DFT results

K2CaI4 in I4/mmm
functional: DFT (PBEsol)
heat of formation: -1.66 eV per atom

Sr2Cu2O5 in Pbam, +2.4% strain applied along the [100] axis
functional: optB88-vdW+U
density of states within about 0.4 eV of the Fermi energy: 0.467 states/eV per atom

CaLiGa3 in I-4m2
functional: PET-MAD-S 1.6 (machine-learned potential)
isotropic shear modulus μ (Hill approximation): 35.20 GPa
E_Hill: 85.44 GPa
elastic modulus C11: 88.95 GPa
elastic modulus C12: 29.88 GPa
elastic modulus C13: 28.73 GPa
elastic modulus C33: 94.93 GPa

N in Cmcm, at p = 3 GPa
functional: r²SCAN+D3(BJ)
remark: doubtful
average nearest-neighbor distance: 1.106 Å

CsYCdCl6 in P312
functional: HSE06 hybrid DFT
heat of formation: -2.02 eV per atom

Ga2In2P3As in Cc
functional: PET-OMAD-S (machine-learned potential)
volume per atom: 23.4 Å³ per atom

MgV2TaO6 in R3
functional: DFT (PBEsol)
theoretical energy band gap: 0.00 eV

RaSnF6 in R-3
functional: r2SCAN meta-GGA
effective mass of electrons: 0.57 m0

SrNiCoSn2 in P4/nmm, +1% (001) biaxial strain
functional: TM
theoretical energy band gap: 0.00 eV

Cs3TeO3F3 in R3
functional: SevenNet-l3i5 (machine-learned potential)
K0: 28 GPa

Cu4P3S4 in P-1, -0.8% (001) biaxial strain
functional: HSE06 hybrid DFT
theoretical energy band gap: 2.02 eV

C5H3Br2N in Fmm2
functional: r²SCAN+rVV10
heat of formation: -0.03 eV per atom

BaTiP2 in Cmcm
functional: MACE-MPA-0+D3(BJ) (machine-learned potential)
K0: 57 GPa

Zr3RhFe2Al3 in P-62m
functional: HSE06 hybrid DFT
theoretical energy band gap: 0.00 eV

CeSF in P4/nmm, +0.75% (001) biaxial strain
functional: r2SCAN meta-GGA
remark: doubtful: the average over energy may be far from the value at the Fermi level itself, and can even change the other way
density of states within about 0.2 eV of the Fermi energy: 1.590 states/eV per atom

AgAu3Bi4O8 in R-3m
functional: DFT (PBEsol)
remark: without LO-TO splitting
top zone-centre optical mode: 601 cm^-1

VCu5 in Cmmm
functional: MACE-MPA-0 (machine-learned potential)
frequency of the lowest Γ-point optical mode (negative values denote imaginary frequencies): 136.5 cm^-1

Ru4Cu3Ag2 in Imm2, at p = 8 GPa
functional: DFT-LDA
density of states within about 0.2 eV of the Fermi energy: 0.912 states/eV per atom

tetragonal CaTiO3 perovskite, -1.5% (001) biaxial strain
functional: DFT (PBEsol)
strain-induced change in total energy: 5.331 meV/atom
average in-plane stress (tensile positive): -5.140 GPa

Ca2WSeO8 in P2/c, +2.25% strain applied along the [100] axis
functional: N12-SX
theoretical lowest direct band-gap energy E_dir: 5.947 eV

Co2NiAl5 in I4mm, +1.2% strain applied along the [100] axis
functional: r2SCAN meta-GGA
density of states within about 0.2 eV of the Fermi energy: 0.473 states/eV per atom
strain-induced change in total energy: 0.311 meV/atom
stress along the uniaxial loading direction (positive for tension): 1.195 GPa

ZnBi2O6 in C2
functional: DFT (PBEsol)
heat of formation: -0.94 eV per atom

Sr4MgZn3Ge4 in Imm2
functional: r2SCAN meta-GGA
a-axis length: 4.410 Å
b-axis lattice constant: 17.88 Å
c: 7.661 Å
density: 4.737 g cm⁻³
average nearest-neighbor distance: 2.799 Å

In2GaYN4 in Amm2
functional: r2SCAN meta-GGA
volume per atom: 15.2 Å³ per atom